Calculated properties

P42/mnm TaO2(110) on Fm-3m GeTe(111) by r2SCAN+rVV10 (remark: this method failed a lab check: work of separation) -> work of separation 0.918 J m⁻²
P3121 Te(10-10) on Pm-3m ScF3(100) by r2SCAN+rVV10 -> work of separation 0.313 J m⁻², shortest distance across the interface 2.96 Å, dipole potential step across the interface -1.01 eV
SrZrO$_3$/KTa$_{0.75}$Nb$_{0.25}$O$_3$ interface grown on PbHfO$_3$(001) by a dielectric-dependent hybrid with spin–orbit coupling -> ΔE$_v$ (SrZrO$_3$ relative to KTa$_{0.75}$Nb$_{0.25}$O$_3$) -0.658 eV, calculated band gap E$_g$ of SrZrO$_3$ 5.93 eV, calculated band gap E$_g$ of KTa$_{0.75}$Nb$_{0.25}$O$_3$ 3.20 eV
film of a-ErYO$_3$ on GaN by r2SCAN with hybrid band edges (remark: a learned potential made the glass; 4f levels left out) -> VBO (barrier for holes) 1.02 eV